## BiSbSeTe2 (C2/m), C2/m order with 67% unlike pairs
LAK results
remark: doubtful: it includes the strain energy of another functional's geometry
configurational energy relative to the ordered C2/m structure containing 56% unlike pairs: -0.594 meV per atom

## BiSbTe3 (C2/m), C2/m order with 67% unlike pairs
PBE+D3(BJ) results
configurational energy relative to the ordered C2/m structure containing 56% unlike pairs: 1.420 meV per atom

## Sn3S2Se4 (C2/m), C2/m order with 44% unlike pairs
DFT-LDA results
remark: doubtful: it includes the strain energy of another functional's geometry
configurational energy relative to the ordered C2/m structure containing 56% unlike pairs: -0.668 meV per atom